{"formula": "PbO (lead(II) oxide)", "case": "nanosheet", "xc": "HSE06@PBE", "electron affinity (EA) [eV]": 1.85}
{"formula": "rhombohedral InGaZnO4 (IGZO)", "sg": "R3m", "case": "(11-20) facet, 6.7-Å-thick slab", "xc": "DFT (PBEsol)", "electron affinity (EA) [eV]": 5.01}